Calculated properties

## the reactant complex of the gas-phase ligand exchange ZnCl2 + SiH(CH3)3 → ZnHCl + SiCl(CH3)3, singlet
ωB97X-D3(BJ) results
Zn-Cl distance (bond that the reaction breaks): 2.13 Å
Zn-Cl Mayer bond order (bond that the reaction breaks): 1.01
Si-H distance (bond that the reaction breaks): 1.53 Å
Si-H Mayer bond order (bond that the reaction breaks): 0.71
Zn-H distance (bond that the reaction forms): 1.90 Å
Zn-H Mayer bond order (bond that the reaction forms): 0.23

## H diffusion toward the bulk at the Mo(100) surface, inward hop of the weakest-bound adsorbed H (10.1 nm⁻², 8/cell) from its most stable surface site to the most stable site ≤2.15 Å under the surface, other adatoms remaining on top, no tunneling
r²SCAN+rVV10 + harmonic transition-state theory on rescaled rev-vdW-DF2 geometries and vibrations results
remark: not checked against measurements; the saddle leads to a state with another adatom moved
log10 of the rate constant in s⁻¹ (200 °C): 2.9
log10 of the rate constant in s⁻¹ (300 °C): 4.7
log10 of the rate constant in s⁻¹ (400 °C): 6.0

## 2H-stacked MoTe2 (P63/mmc) in which titanium substitutes for 4.17% of the molybdenum atoms (impurity density 5.4×10²⁰ cm⁻³), bulk van der Waals crystal, ordered neutral dopants, lattice fixed at undoped-host r2SCAN+rVV10 values, mm2 (C2v) site, without spin-orbit coupling
LAK on r²SCAN+rVV10 geometries results
remark: not checked against measurements; another form is close in energy, and other methods may prefer it
energy of the conduction valley at K relative to the band edge (undoped host): 0.172 eV
change on doping in the energy of the conduction valley at K relative to the band edge: 0.012 eV
depth of the valence valley at K below the valence band edge (undoped host): 0.025 eV
change on doping in the depth of the valence valley at K below the valence band edge: -0.022 eV

## amorphous 1:1:2 indium-gallium-zinc oxide, O atom (of a hydroxyl; neighbours Zn at 2.10 Å (which has 4 O), Zn at 2.13 Å (4 O), In at 2.19 Å (5 O); H at 0.989 Å; 0.99 Å from the defect) at interstitial H (charge -1; as a hydroxyl; nearest metals Zn at 2.5 Å, Zn at 2.6 Å, Ga at 2.7 Å, In at 2.9 Å and Zn at 3.0 Å)
LAK ΔSCF on r²SCAN geometries results
remark: a learned potential made the glass; metals trap two of the electrons, and in HSE06 such forms are almost never as stable as charge +1; includes a lasting rearrangement of the glass; without the cell's charged background, about 0.2 eV higher per unit of positive charge
core-level O 1s binding-energy shift (relative to its element's mean in the defect-free film): 1.11 eV

## amorphous In-Ga oxide (In:Ga = 1:1), O atom (bonded to 3 Ga; 1.52 Å from the defect) at an O vacancy (charge +2; the missing O was bonded to 1 In and 2 Ga; nearest metals Ga at 1.7 Å, Ga at 1.8 Å, In at 2.1 Å, Ga at 2.9 Å and Ga at 3.2 Å)
r2SCAN meta-GGA results
remark: not checked against measurements; a learned potential made the glass; includes a lasting rearrangement of the glass; without the cell's charged background, about 0.2 eV higher per unit of positive charge; with the core hole its sign may differ
initial-state O 1s binding-energy shift (relative to its element's mean in the defect-free film): 0.61 eV
initial-state O 1s binding-energy shift (relative to the same atom without the defect): 0.67 eV

## amorphous In-Ga-Zn oxide (In:Ga:Zn = 2:3:1), O atom (bonded to 1 In, 1 Ga and 1 Zn; 3.43 Å from the defect) at an O vacancy (charge +2; the missing O was bonded to 1 In and 2 Ga; nearest metals Ga at 2.4 Å, In at 2.5 Å, Ga at 3.4 Å, In at 3.4 Å and Ga at 3.4 Å)
HSE06 on r²SCAN geometries results
remark: such values missed their lab check; a learned potential made the glass; includes a lasting rearrangement of the glass
quadrupole coupling C_Q of ¹⁷O: 4.99 MHz

## TaP (tantalum phosphide) (I4_1md, no. 109), free-standing [100] NW (diameter 1.2 nm), wire stoichiometry Ta12P12, 24 atoms in the 1D unit cell
PBEsol on rescaled r²SCAN geometries results
remark: functionals differ widely on its moments; another spin state competes
largest atomic magnetic moment: 0.19 μB
lowest atomic magnetic moment (negative if opposed to the largest): -0.04 μB
net sum of the atomic magnetic moments (per 24-atom cell): 0.46 μB

## amorphous 1:4:1 indium-gallium-zinc oxide, O atom (bonded to 1 In, 2 Ga and 1 Zn; 2.94 Å from the defect) at interstitial H (charge +1; as a hydroxyl; nearest metals Ga at 2.4 Å, Ga at 2.4 Å, Zn at 2.4 Å, Ga at 2.8 Å and Zn at 3.1 Å)
r2SCAN meta-GGA results
remark: such values missed their lab check; a learned potential made the glass; the sign means little, as η is near 1
quadrupole coupling C_Q of ¹⁷O: -1.27 MHz
field-gradient asymmetry η: 0.96

## amorphous indium-zinc oxide (1:2 In:Zn), In atom (neighbours O at 2.09, 2.13, 2.20, 2.25, 2.27 and 2.32 Å; nearest metal Zn at 2.95 Å), quenched sample no. 5, free of defects
LAK ΔSCF on r²SCAN geometries results
remark: not checked against measurements; a learned potential made the glass
core-level In 3d binding-energy shift (relative to its element's mean in the defect-free film): -0.19 eV

## AlH(CH3)I* → AlH(CH3)* + I*, Al/Cu-terminated θ-CuAl2(101)
optB88-vdW//rev-vdW-DF2 results
remark: the same calculation in rev-vdW-DF2 missed its lab check; the saddle has no imaginary mode on a rigid slab
activation barrier from the adsorbed reactant: 0.04 eV
energy of the transition state relative to the gas-phase reactant: -1.59 eV

## pristine Ru(0001) slab, band of the C-O stretch of O bonded to C and Ru (the lower in wavenumber of 2 such; one mode per cell) at the reacting site after the step W(CO)6 → W(CO)5* + CO*, lateral cell size 1.0 nm²
r²SCAN+rVV10 results
remark: the product may have lower forms
mean length of the stretching bonds: 1.226 Å
Cartesian force constant between the bond's two atoms (along the bond): 54.6 eV/Å²

## aqueous-phase Hf–O bond scission in the cluster model Hf(OH)3–OY(OH)2(H2O) of doped or mixed HfO2 by a HF + H3O⁺ etchant, 3 more waters included explicitly, 1 mol dm⁻³ etchant with its components already associated, metal first takes up the new ligand
ωB97M-V/SMD//B3LYP-D4 results
remark: this method missed its lab check; the metal has fewer neighbors than in many solids, so may react far more easily than its film; the metal may hold too few waters; ωB97M-V's barriers on metals are below measured ones; forms with a further bridge, which can be much lower, were left out
log10 of the Eyring rate per bond in s⁻¹ (25 °C, 1 mol/L of preassociated etchant): 3.7

## HfSi2 (Cmcm), free-standing 1.09 nm thick (001) film, 6 atomic layers, 300 K, current along [100]
PBEsol on rescaled r²SCAN geometries results
remark: not checked against measurements
ballistic conductance per width: 5.05 G₀/nm
ballistic conductance per cross-sectional area: 0.361 ×10¹⁵ S/m²
ratio to the bulk's ballistic conductance per area: 0.963
ratio to the bulk's conductivity (at the same constant relaxation time): 0.835

## amorphous indium-gallium oxide (3:1 In:Ga), O atom (bonded to 3 In and 1 Ga; to 2 In and 1 Ga without the defect; 3.43 Å from the defect) at interstitial H (charge -1; as a hydroxyl; nearest metals In at 2.6 Å, In at 2.6 Å, In at 3.0 Å, In at 3.0 Å and Ga at 3.2 Å)
r2SCAN meta-GGA results
remark: such values missed their lab check; a learned potential made the glass; it may ionize in a larger cell; metals trap two of the electrons, and in HSE06 such forms are almost never as stable as charge +1; includes a lasting rearrangement of the glass
quadrupole coupling C_Q of ¹⁷O: -2.48 MHz
field-gradient asymmetry η: 0.21

## InAl3P4 (P-43m), Sb on Al's site, an ordered alloy
G₀W₀@r²SCAN + r²SCAN relaxation energies results
remark: a charge may not be stable; the host's gap may be too narrow; not converged with the cell's size; not checked against measurements
transition level above valence band (0/-1): 2.55 eV

## adsorbed MoO2Cl2 on rutile GeO2(110) after fluorination to 5.6 terminal plus 5.6 bridging F per nm², coverage 0.93 per nm², reacted: MoO2FCl2 (with F from the surface, on Ge)
HSE06-D3//r²SCAN+rVV10 results
remark: not checked against measurements; depends on the slab's thickness; other products may be lower
reactive adsorption energy from the gas (negative if exothermic): -0.63 eV